First-principles data

PET-MAD (on structures that it relaxed, not DFT) run on Ni3 P4 Ru3 Sc1 (space group Pm), (001) face finished: dissociative adsorption barrier of gas-phase CO (MLIP, on MLIP-relaxed structures) = 0.60 eV, energy barrier for CO(ads) dissociation from a machine learning force field (MLFF), with structures optimised by the same model = 2.58 eV